Computed values

## IrAl (Pm-3m, no. 221), I bound to the Ir vacancy, I next to 8 Al and 6 Ir
PBEsol on rescaled r²SCAN geometries results
remark: not checked against measurements; the real crystal is probably full of vacancies, unlike this ideal one; the small cell strains the interstitial, raising its energy
binding energy of interstitial iodine to the vacancy excluding ZPE (positive for attraction): 6.43 eV
energy released when the vacancy captures an interstitial I atom (positive if exothermic, with r²SCAN zero-point correction): 6.44 eV